Formula, Space group, Functional, Surface energy per unit area [J/m^2]
Co₈Pt₃(103) surface, "I4/mmm, no. 139", r2SCAN meta-GGA, 2.27